Simulation summary

AlRh4La2Si3 (#115) / DFT (r2SCAN) / worst-axis ρ0λ 35.4 ×10⁻¹⁶ Ω m²
Pd8La2As (#38) / DFT (r2SCAN) / worst-axis ρ0λ 42.1 ×10⁻¹⁶ Ω m²
Ga3RhSc3 (#12) / DFT (r2SCAN) / worst-axis ρ0λ 49.8 ×10⁻¹⁶ Ω m²
RuZr4Sc (#12) / DFT (r2SCAN) / worst-axis ρ0λ 20.2 ×10⁻¹⁶ Ω m²
Al7Zn2 (#162) / DFT (r2SCAN) / worst-axis ρ0λ 6.37 ×10⁻¹⁶ Ω m²
Ni2GaGe2 (Pmmn) / DFT (r2SCAN) / worst-axis ρ0λ 24.4 ×10⁻¹⁶ Ω m²
BiRh2La (#166) / DFT (r2SCAN) / worst-axis ρ0λ 32.5 ×10⁻¹⁶ Ω m²
Zr3Se4 (#176) / r2SCAN+rVV10 / worst-axis ρ0λ 72.6 ×10⁻¹⁶ Ω m²
LaAuCd (P-62m) / DFT (r2SCAN) / worst-axis ρ0λ 18.8 ×10⁻¹⁶ Ω m²
Y4GaSe3 (Cmmm) / DFT (r2SCAN) / worst-axis ρ0λ 24.7 ×10⁻¹⁶ Ω m²
Ba3Ge2Bi3 (#12) / r2SCAN+rVV10 / worst-axis ρ0λ 36.0 ×10⁻¹⁶ Ω m²
YGeSe (P4/nmm) / DFT (r2SCAN) / worst-axis ρ0λ 262 ×10⁻¹⁶ Ω m²
V2CrRu3 (Cmmm) / DFT (r2SCAN) / worst-axis ρ0λ 13.0 ×10⁻¹⁶ Ω m² / spin polarization of the current 13 %
Ni2GdSiH (#63) / DFT (r2SCAN) / worst-axis ρ0λ 33.3 ×10⁻¹⁶ Ω m²
Cu3NiZr8 (#123) / DFT (r2SCAN) / worst-axis ρ0λ 30.7 ×10⁻¹⁶ Ω m²
Y6Ge2TeSe3 (C2/m) / r2SCAN+rVV10 / worst-axis ρ0λ 34.8 ×10⁻¹⁶ Ω m²
YAu2In3 (Pmc21) / DFT (r2SCAN) / worst-axis ρ0λ 34.7 ×10⁻¹⁶ Ω m²
Pt2CaSi2 (#129) / DFT (r2SCAN) / worst-axis ρ0λ 71.4 ×10⁻¹⁶ Ω m²
Pt9SnSb2 (P2/m) / DFT (r2SCAN) / worst-axis ρ0λ 53.6 ×10⁻¹⁶ Ω m²
IrRuSrSi2 (#119) / DFT (r2SCAN) / worst-axis ρ0λ 21.1 ×10⁻¹⁶ Ω m²
Re2C (#194) / DFT (r2SCAN) / worst-axis ρ0λ 16.0 ×10⁻¹⁶ Ω m²
Mo3Hf3AsP2 (#189) / DFT (r2SCAN) / worst-axis ρ0λ 43.7 ×10⁻¹⁶ Ω m²
CoLa2Si3 (#69) / DFT (r2SCAN) / worst-axis ρ0λ 70.5 ×10⁻¹⁶ Ω m²
Ga9Pd2Lu3 (#71) / DFT (r2SCAN) / worst-axis ρ0λ 43.2 ×10⁻¹⁶ Ω m²